Calculations on Zr₂TaRh₃ (space group Immm, No. 71) with r²SCAN yield a mean Bader charge on zirconium atoms of 1.64 e, a mean Bader charge on tantalum atoms of 1.40 e and a mean Bader charge on rhodium atoms of -1.56 e.
Calculations on La₂PtGe₂ (space group C2/m, No. 12) with r²SCAN yield a reflectivity for light of wavelength 450 nm of 41 %, a reflectivity for light of wavelength 550 nm of 47 %, a reflectivity for light of wavelength 633 nm of 47 % and a reflectivity for light of wavelength 650 nm of 47 %.
With r²SCAN, we obtain for Y3Cu2Zn7 (space group R-3m) a plasma energy of 4.58 eV, an RMS Fermi velocity of 5.05 ×10⁵ m/s, a product of resistivity and mean free path of 12.7 ×10⁻¹⁶ Ω m², an ωp,min of 4.03 eV, a largest principal plasma frequency of 4.84 eV and a ρ0λ along the best axis of 11.6 ×10⁻¹⁶ Ω m².
With r²SCAN, we obtain for Ba₅Ag₆ (space group Cmmm, No. 65) a partial DOS of Ba 5d states at EF per eV and Ba atom of 0.83 and a partial DOS of Ag 4d states at EF per eV and Ag atom of 0.024.
Calculations on Sc₂MgRh (space group Immm, No. 71) with r²SCAN yield a partial DOS of Sc 3d states at EF per eV and Sc atom of 0.59 and a partial DOS of Rh 4d states at EF per eV and Rh atom of 0.20.
Calculations on SrPdGeSi₂ (space group I4mm, No. 107) with r²SCAN yield an interband ε2 averaged over 800–2500 nm of 37.
Calculations on Cs₂SeS₂ (space group Cmc2₁, No. 36) with r²SCAN+rVV10 yield an E above hull of 0.0 meV atom⁻¹, a cohesive energy per atom of 3.11 eV per atom and a mass per unit volume of 3.99 g/cm3.
With r²SCAN+SOC, we obtain for C₁₃H₂₂O₃ (space group P2₁, No. 4) a VB spin splitting of 0.00 meV and a SOC-induced conduction-band spin splitting of 0.00 meV.
Calculations on TlNiSbS₃ (space group P2₁/m, No. 11) with r²SCAN+rVV10 yield an E above hull of 99 meV atom⁻¹, a cohesive energy per atom of 3.56 eV per atom, a mass per unit volume of 5.33 g/cm3 and a formation enthalpy with spin-orbit coupling of -0.321 eV per atom.
Calculations on C₁₀H₂₀O₂Si (space group P1̄, No. 2) with HSE06 yield a calculated Eg of 6.75 eV.
With r²SCAN, we obtain for Mg₅NiPt₄ (space group P4/mmm, No. 123) a product of resistivity and electron mean free path along the least favourable axis of 14.2 ×10⁻¹⁶ Ω m².
Calculations on Ca₂Cu₃Al₅ (space group Ibam, No. 72) with r²SCAN yield a density of states at the Fermi energy of 0.37 per eV per atom.
With r²SCAN, we obtain for NbCoRu (space group P6₃/mmc, No. 194) a magnetization M of 0.00 μB/atom.
Calculations on Ni2PdCu5 (space group C2/m) with r²SCAN yield a minimum nickel–copper bond distance d_min of 2.47 Å, a Cu–Cu nearest-neighbor distance of 2.50 Å and a minimum palladium–copper bond distance d_min of 2.55 Å.
Calculations on Na₄BaCu₃F₁₂ (space group Im3̄, No. 204) with HSE06 yield a calculated Eg^dir of 5.93 eV.
Calculations on Au₅Sb₃ (space group P4/mmm, No. 123) with r²SCAN yield an unscreened Drude plasma frequency ħω_p of 6.61 eV, an energy of the lowest-lying plasmon of 9.28 eV, a plasmonic quality factor −ε1/ε2 at 633 nm of 1.2, a solar absorptance of an opaque sample of 20 %, a visible transmittance T_vis at a film thickness of 10 nm of 19 % and a hyperbolic spectral bandwidth Δ(ħω) of 0.00 eV.
Calculations on BiCuSF2 (space group Cmcm) with r²SCAN shifted to the HSE06 gap+SOC yield a refractive index in the long-wavelength limit of 2.36, an ion-clamped dielectric constant of 5.56, a refractive index at 589 nm of 2.55, a birefringence in the long-wavelength limit of 0.283, a birefringence at 589 nm of 0.422 and a photon energy hν at the 1 per micron onset of direct absorption of 2.76 eV.
Calculations on MgPd₂ (space group I4/mmm, No. 139) with r²SCAN yield a CIE L* of 79, a color coordinate a* of 2, a CIE 1976 b* coordinate of 5 and a C* value in CIELAB color space of 6.
With r²SCAN+rVV10, we obtain for InAl₂SnSe₆ (space group C2/c, No. 15) an unsigned quadrupole coupling constant (QCC) of Al of 2.42 MHz, a max. NQR freq. (Al) of 0.656 MHz, a Vzz(Sn) of -3.09 ×10²¹ V/m² and a quadrupole asymmetry parameter for tin of 0.16.
Calculations on C₇H₁₄AgF₃O₃S₄Si (space group P2₁, No. 4) with r²SCAN+rVV10 shifted to the HSE06 gap yield a refractive index in the long-wavelength limit of 1.71, an ion-clamped dielectric constant of 2.93, a refractive index at 589 nm of 1.74, a birefringence in the long-wavelength limit of 0.039, a birefringence at 589 nm of 0.043 and an Abbe number of 40.
Calculations on K2Al2Si3S10 (space group Fdd2) with r²SCAN+rVV10 yield an average QTAIM atomic volume of K of 23.4 Å³, an average QTAIM atomic volume of Al of 5.2 Å³, an average QTAIM atomic volume of Si of 5.7 Å³ and an average QTAIM atomic volume of S of 33.9 Å³.
With r²SCAN+rVV10, we obtain for CaAgScTe3 (space group Cmcm) a hole effective mass along c of 0.36 m_e, a mh* (∥ a) of 0.44 m_e and a m*h,b of 1.4 m_e.
With r²SCAN, we obtain for La2Pt4Ge3P (space group Pm) an average QTAIM atomic volume of La of 20.6 Å³, an average QTAIM atomic volume of Pt of 21.8 Å³, an average QTAIM atomic volume of Ge of 15.5 Å³ and an average QTAIM atomic volume of P of 15.6 Å³.
With r²SCAN, we obtain for ScIr₂Si₂ (space group I4/mmm, No. 139) a reflectivity for light of wavelength 450 nm of 45 %, a reflectivity for light of wavelength 550 nm of 46 %, a reflectivity for light of wavelength 633 nm of 51 % and a reflectivity for light of wavelength 650 nm of 51 %.